Ba₂ZnSb₂ (110)/InSe (0001) (P6̄m2) stack by r2SCAN+rVV10 with HSE06 band edges → valence offset (film less substrate) 1.37 eV, conduction offset (film less substrate) 0.886 eV